When Ca3Y3Ge4 (Amm2) is calculated with r2SCAN, the average volume per atom is 25.2 Å3/atom.